First-principles data

crystal; case; method; remark; result
a-Al2O3-coated a-InGa3Zn2O8; "O atom (bonded to 1 H at 0.99 Å, 1 Al at 1.79 Å and 1 Ga at 2.04 Å; bonded to the added H; 0.8 Å into the amorphous InGa3Zn2O8 from the interface) at interstitial H (charge +1; 1.6 Å into the amorphous InGa3Zn2O8 from the interface) in a stack"; PBEsol ΔSCF on HSE06 geometries; "atoms' shifts narrowly missed their lab check; one small model of the interface"; "O 1s core-electron binding energy shift (ΔCEBE), zeroed at the interior average of the amorphous InGa3Zn2O8 film without the defect 1.27 eV; initial-state component of the O 1s binding-energy shift, referenced to the average peak position inside the pristine a-InGa3Zn2O8 0.33 eV; core-hole screening part of the oxygen 1s XPS peak shift from the mean position inside the defect-free amorphous InGa3Zn2O8 layer 0.94 eV"
the aqueous equilibrium [Au(C3H4N2)(OH)] + C3H3N2⁻ ⇌ [Au(C3H3N2)2]⁻ + H2O; ligand, in any protonation state: imidazole; ωB97M-V/SMD//B3LYP-D4 with 12 explicit outer waters plus a DLPNO-CCSD(T) correction found without them; "the same calculation in ωB97M-V/SMD missed its lab check; the method's mean absolute error on like measurements is 2.3 log units"; base-10 logarithm of the binding constant K at 25 °C 10.6